Computed values

methylated a-SiO$_{2}$ (SiOCH model) with 2.8 Si-CH$_{3}$ and 1.4 OH per nm², reaction OH* + tBuCOOH → O2CtBu* + H2O (tBuCOOH = pivalic acid), 1.45 nm² cell, gas at 10 Pa; transition-state theory on rev-vdW-DF2//r2SCAN+rVV10 (remark: this method missed its lab check on sticking probabilities; one patch of a glass that a learned potential made; the slab may have a lower form); Arrhenius activation energy E$_{a}$ with the adsorbed state as initial state, T = 250 °C 1.01 eV; log k (base 10, k in s⁻¹) for the surface reaction from the adsorbed state at 250 °C 2.3; decadic logarithm of the reverse reaction rate constant, k in s⁻¹, at 250 °C 7.6; log10 of the reaction probability at 250 °C -8.4